The band of the antisymmetric deformation of CH3 bonded to Si (4 modes per cell) at the reacting site after the step O-H* + SiMe3(NC4H8) → O-SiMe2(NC4H8)* + CH4 on amorphous SiO2 with 4.1 OH per nm² (1.5 nm² cell) was studied in rev-vdW-DF2 (remark: such values missed their lab check in r2SCAN+rVV10; one small patch, and a learned potential made the glass; the product may have lower forms), where its mean harmonic wavenumber weighted by IR intensity equals 1404 cm-1.
The band of the bend of OH bonded to two Al (the highest in wavenumber of 3 such; 5 modes per cell) at the reacting site before the step Ru(dmbd)(CO)3 → Ru(dmbd)(CO)2* + CO (dmbd = 2,3-dimethylbutadiene) on OH-terminated α-Al₂O₃(0001) with 15.3 bridging OH nm⁻² (1.4 nm² per periodic cell) was studied in PBEsol (remark: such values missed their lab check in r2SCAN+rVV10), where its mean harmonic wavenumber weighted by IR intensity equals 925 cm-1.
The band of the rock of NH2 bonded to Si (5 modes per cell) at the reacting site before the step Ru(dmbd)(CO)3 → Ru(dmbd)(CO)2* + CO (dmbd = 2,3-dimethylbutadiene) on β-Si₃N₄(0001) surface terminated with 6.0 NH₂ and 6.0 NH per nm² (1.5 nm² per periodic cell) was studied in r2SCAN+rVV10 (remark: such values missed their lab check in r2SCAN+rVV10), where its mean harmonic wavenumber weighted by IR intensity equals 879 cm-1 and its harmonic wavenumber after deuteration (H → D) equals 703 cm-1.